Computed values

YPd2Au6 [C2/m] by r²SCAN -> electronic DOS at the Fermi energy 0.27 per eV per atom